Formula & Space group & System & Method & Remark & Result \\
\hline
MgCu2SnSe4 & I-4 & Pb substituting for Sn, 1 in 4 & r2SCANh & doubtful & theoretical largest energy gap near the Fermi level 0.565 eV \\
tetragonal Al2SiTe (110) & #122 & film thickness 18.9 Å & DFT (PBEsol) & - & ionisation energy 4.93 eV \\
orthorhombic Al2ZnBa2 & #71 & - & HISS+SOC & - & theoretical Eg 0.00 eV \\
tetragonal Ti2LaBaO5 & #123 & Ba-site K (K_Ba), substitution level 1/4 & hybrid DFT (HSE06) & - & density of electronic states g(E) within roughly 0.4 eV on either side of the Fermi level 0.263 states/eV per atom \\
M-YTaO4 & C2/c & C substituting for O (3-fold site), 12.5% C & BEEF-vdW & - & net spin magnetisation per cell 2 Bohr magnetons; maximum local spin moment 0.698 Bohr magnetons \\
cubic NiMo3 & #223 & Mo-site Ta (Ta_Mo), substitution level 1/24 & DFT (PBEsol) & - & substitutional energy -0.16 eV \\
rhombohedral Pt3RhSc3 & #148 & Sc-site Zr (Zr_Sc), dopant: Zr, 16.7% & r2SCAN+SOC & - & density of electronic states g(E) within roughly 0.4 eV on either side of the Fermi level 0.494 states/eV per atom \\
tetragonal Nb2Ta (001) & #139 & film thickness 4.9 Å & DFT (r2SCAN) & - & γ_surf 2.37 J/m^2 \\
orthorhombic In4CuAg & #66 & Cu-site Pd (Pd_Cu), substitution level 1/6 & r2SCAN+rVV10 & doubtful & density of electronic states g(E) within roughly 0.4 eV on either side of the Fermi level 0.336 states/eV per atom \\
monoclinic Nb2Ta3Te4 & #8 & - & MACE-MPA-0 (machine-learned potential) & - & E_f -0.25 eV per atom \\
cubic CdMgRb2F6 & #225 & - & r2SCAN+D3(BJ)-ATM & - & volume 14.9 Å3/atom \\
trigonal Pt2SeS3 & #164 & - & SCAN+rVV10 & - & theoretical Eg 0.74 eV \\
orthorhombic Al4CuNiCo2 & #25 & Co-site Mn (Mn_Co) (site 2 of 2), substitution level 1/8 & DFT (r2SCAN) & - & length of lattice vector a 2.844 Å; length of lattice vector b 4.065 Å; c-axis lattice parameter 8.173 Å; average bond length at the dopant site (8 nearest neighbors) 2.450 Å; change in cell volume per atom 0.432 % \\
rhombohedral Al4ZnMgO8 & #160 & O-site N (N_O) (next to 2 Al, 1 Mg and 1 Zn), substitution level 1/16 & DFT (r2SCAN) & - & net spin magnetisation per cell 0.999 Bohr magnetons; maximum local spin moment 0.469 Bohr magnetons \\
trigonal Ni9Pt2Co & #164 & - & MACE-MPA-0 (machine-learned potential) & - & volume 11.8 Å3/atom \\
tetragonal Fe2BaSe4 (101) & #87 & film thickness 4.3 Å & SevenNet-l3i5 (machine-learned potential) & not the ground state & γ_surf 0.21 J/m^2 \\
Sr2AuCu3Sn4 & C222 & Ca substituting for Sr, 1 in 6 & DFT (PBEsol) & - & density of electronic states g(E) within roughly 0.4 eV on either side of the Fermi level 0.397 states/eV per atom \\
cubic AlW3 & #223 & Al-site In (In_Al), substitution level 1/8 & SCAN & - & density of electronic states g(E) within roughly 0.4 eV on either side of the Fermi level 0.387 states/eV per atom \\
Ta2MoSi2C5 & P3m1 & - & PBEsol+DMFT & - & max. long-lived d moment (PM state) 0.244 Bohr magnetons; maximum instantaneous local moment of a d shell 1.750 Bohr magnetons \\
rhombohedral IrLi6KO6 & #166 & neutral Ir antisite on the Li site (Ir_Li), simulation box of 28 atoms & DFT (r2SCAN) & - & average nearest-neighbor outward relaxation at the defect site 0.043 Å; largest displacement of a host atom 0.355 Å \\
hexagonal PbFe & #191 & - & v2-sregTM & - & density of electronic states g(E) within roughly 0.4 eV on either side of the Fermi level 0.636 states/eV per atom; spin polarization ratio near the Fermi energy -17.65 %; maximum local spin moment 2.420 Bohr magnetons \\
monoclinic TlCsF2 (001) & #12 & film thickness 10.8 Å & SevenNet-l3i5+D3(BJ) (machine-learned potential) & - & γ_surf 0.43 J/m^2 \\
monoclinic Sc6O5 & #12 & - & hybrid DFT (HSE06) & - & E_f -2.69 eV per atom \\
TiSnS2Se2 & P3m1 & neutral Ti vacancy (site 2 of 2), 48-atom cell, from the pure elements & r2SCAN+D3(BJ) & doubtful: the cell, or its vacuum, may be too small for this result & defect formation enthalpy ΔHf 6.08 eV \\
Cu2Sb-type MnAlGe & P4/nmm & Sn substituting for Ge, 1 in 8 & AM05 & - & density of electronic states g(E) within roughly 0.4 eV on either side of the Fermi level 0.528 states/eV per atom; spin polarization ratio near the Fermi energy -12.51 %; net spin magnetisation per cell 17.03 Bohr magnetons; maximum local spin moment 2.182 Bohr magnetons \\
tetragonal Au2Sc2Mg (100) & #127 & film thickness 15.3 Å & MS-B86bl & doubtful: it includes the strain energy of another functional's geometry & γ_surf 1.48 J/m^2 \\
monoclinic ThSrNa2Te4 & #10 & - & hybrid DFT (HSE06) & - & length of lattice vector a 7.932 Å; length of lattice vector b 4.613 Å; c-axis lattice parameter 8.019 Å \\
monoclinic PtSn2S5Se & #8 & atomically thin sheet, 1L & PET-MAD-S 1.6+D3(BJ) (machine-learned potential) & - & energy of cleavage 0.34 J/m^2 \\
triclinic PbSn2Si3C4Ge2 & #1 & - & DFT (PBEsol) & - & volume 16.7 Å3/atom \\
monoclinic AlGa4InSb6 (010) & #8 & film thickness 6.5 Å & hybrid DFT (HSE06) & - & theoretical Eg (direct) 1.624 eV \\
trigonal Ga2Zn2MgBa (11-20) & #164 & film thickness 6.6 Å & rev-vdW-DF2 & - & density of electronic states g(E) within roughly 0.2 eV on either side of the Fermi level 0.368 states/eV per atom \\
orthorhombic Sc2YN3 (100) & #63 & film thickness 17.1 Å & hybrid DFT (HSE06) & - & γ_surf 1.61 J/m^2 \\